Computed values

DFT (r2SCAN) predicts that CsRb3Pb4Br12 in Im-3m (remark: doubtful: the cell and its end members may not have kept one structure) has an energy of mixing ΔE_mix (reference states: CsPbBr₃ and RbPbBr₃, both in space group Pm3̄m) of -0.026 meV/atom.